Calculated properties

r2SCAN+rVV10 gives Ba4BeHgAs4 (space group C2/m) an E_f of -1.0 eV/atom.
HSE predicts that LaYO2(C2O4) (space group Cm) has a V/N of 13 Å^3/atom.
HSEsol predicts that Tl2PbCdTe4 (space group I-42m) has a net spin moment of 0.0 μB/atom.
r2SCAN+U predicts that CsMo2O2(PO4)(P2O7) (space group P2_1) (remark: the magnetic order is undecided) has a net spin moment of 0.1 μB/atom.
r2SCAN+rVV10 predicts that MgPb2As2 (space group R-3m) has a ρ of 7.46 g/cc, a cohesive energy of the solid of 3.11 eV/atom and a D(E_F) of 0.158 per eV per atom.
GGA-PBE gives YSc5Ga3 (space group P6_322) a ρ of 4.50 g/cc, a signed distance to the hull of all other phases (positive above) of 28 meV per atom, a cohesive energy of the solid of 4.09 eV/atom and a D(E_F) of 1.30 per eV per atom.
r²SCAN gives vacancy-ordered double perovskite Rb2TeBr6 (space group Fm-3m) a V/N of 36 Å^3/atom.
r²SCAN gives sodium hydrogen selenide (space group Ama2) a net spin moment of 0.0 μB/atom.
r2SCAN+rVV10 predicts that Cs3MnI5 (space group I4/mcm) (remark: the magnetic order is undecided) has a net spin moment of 0.0 μB/atom.
r²SCAN predicts that TiMo3BeB (space group Aem2) has a V/N of 13 Å^3/atom.
r2SCAN+U+rVV10 predicts that V5O4F2 (space group P-3m1) has a ρ of 5.14 g/cc and a signed distance to the hull of all other phases (positive above) of 35 meV per atom.
GGA-PBE predicts that Cs4HfTe4 (space group P-43m) has a V/N of 53 Å^3/atom.